Computed values

Heusler Ru$_{2}$SnZr by MS-B86bl -> cell volume per atom 17 Å^3/atom
Co2Cu3Pt3 (Pm) by PBEsol+DMFT -> largest local d moment surviving at long times in the paramagnet 1.580 μB, largest instantaneous d-shell magnetic moment 1.864 μB, quasiparticle mass renormalization 4.145
trigonal Mo$_{2}$Ru (P$\bar{3}$m1, #164) by MACE-MPA-0 (machine-learned potential) -> modulus of rigidity (Hill average) 38.93 GPa, Hill Young's modulus E$_{H}$ 111.6 GPa, elastic stiffness coefficient c$_{11}$ 385.8 GPa, elastic stiffness coefficient c$_{12}$ 264.6 GPa, elastic stiffness coefficient c$_{13}$ 215.3 GPa, elastic stiffness coefficient c$_{33}$ 353.7 GPa
PbCaSn2O6 (P4/mmm) by PBEsol -> formation energy per atom -1.8 eV per atom